Relaxed structures from a DFT study of the reaction MoO2Cl2* → MoO2Cl* + Cl* on Mo(110) precovered with 10.7 O per nm²

They can include metastable forms and reference structures, such as a clean host or a free molecule. Learned potentials proposed many of the starting structures, and made any amorphous part.

A slab (Mo64O12), relaxed in rev-vdW-DF2 with the first 32 atoms held:
76
Lattice="10.9074 0 0 -3.6358 10.2836 0 0 0 25" pbc="T T F"
Mo 0 0 6
Mo 2.727 0 6
Mo 5.454 0 6
Mo 8.181 0 6
Mo -0.909 2.571 6
Mo 1.818 2.571 6
Mo 4.545 2.571 6
Mo 7.272 2.571 6
Mo -1.818 5.142 6
Mo 0.909 5.142 6
Mo 3.636 5.142 6
Mo 6.363 5.142 6
Mo -2.727 7.713 6
Mo 0 7.713 6
Mo 2.727 7.713 6
Mo 5.454 7.713 6
Mo 0.909 1.285 8.226
Mo 3.636 1.285 8.226
Mo 6.363 1.285 8.226
Mo 9.089 1.285 8.226
Mo 0 3.856 8.226
Mo 2.727 3.856 8.226
Mo 5.454 3.856 8.226
Mo 8.181 3.856 8.226
Mo -0.909 6.427 8.226
Mo 1.818 6.427 8.226
Mo 4.545 6.427 8.226
Mo 7.272 6.427 8.226
Mo -1.818 8.998 8.226
Mo 0.909 8.998 8.226
Mo 3.636 8.998 8.226
Mo 6.363 8.998 8.226
Mo 0.937 5.136 10.442
Mo 3.672 5.116 10.428
Mo 0.031 7.691 10.434
Mo 2.742 7.688 10.442
Mo -0.892 2.562 10.481
Mo 1.85 2.565 10.485
Mo 4.564 2.561 10.477
Mo 7.278 2.567 10.483
Mo -1.799 5.138 10.469
Mo 6.378 5.128 10.477
Mo -2.688 7.686 10.486
Mo 5.47 7.685 10.485
Mo -3.601 10.259 10.496
Mo -0.87 10.256 10.485
Mo 1.828 10.267 10.469
Mo 4.559 10.271 10.481
Mo 1.868 6.393 12.55
Mo 1.005 1.165 12.723
Mo 3.736 1.226 12.727
Mo 9.183 1.219 12.745
Mo 6.449 1.28 12.726
Mo 0.023 3.738 12.652
Mo 2.708 3.824 12.683
Mo 8.216 3.777 12.725
Mo -0.789 6.304 12.668
Mo 7.361 6.352 12.727
Mo 4.568 6.456 12.684
Mo -1.633 8.866 12.722
Mo 1.067 8.928 12.666
Mo 6.509 8.948 12.722
Mo 3.755 9.015 12.652
Mo 5.435 3.869 12.759
O 2.349 0.21 13.88
O 5.051 0.205 13.872
O 7.755 0.312 13.896
O 10.504 0.286 13.927
O 1.333 2.868 13.862
O 4.014 2.913 13.886
O 6.787 2.914 13.919
O 9.562 2.867 13.896
O 5.862 5.527 13.886
O 8.763 5.453 13.871
O 7.855 7.998 13.881
O 5.013 8.07 13.862
